Crystal  Space group  Functional  Static εr
thiogallate-type cadmium aluminum selenide  -  r2SCAN  8.4
MgSc2O4  R3m  r2SCAN  12.9
Li6MgBr6Cl2  Cm  r2SCAN  4.7
CsNa2BN2  I4/mmm  r2SCAN  9.5
RbNbMoO6  Cc  r2SCAN  37.6
UTi2TeO10  C2/c  r2SCAN  28.8
sodium bismuth sulfide (NaBiS2)  R-3m  r2SCAN  50.0
ZnTi2SnO6  P-3  r2SCAN  20.3